Simulation summary

PBE run on cubic BaO₂ (barium peroxide) (space group Fm3̄m) finished: density of states within about 0.2 eV of the Fermi level = 3.139 states/eV per atom, mean Fermi velocity = 1.100 10⁵ m/s, energy relative to the I4/mmm structure = 813.2 meV/atom